DFT results

Cd3Y2Al3 [P-6m2] / DFT (LDA) / density of electronic states g(E) within roughly 0.2 eV on either side of the Fermi level 0.561 states/eV per atom
AgInO2 [R3m] / DFT (PBE) (remark: doubtful) / density of electronic states g(E) within roughly 0.2 eV on either side of the Fermi level 0.036 states/eV per atom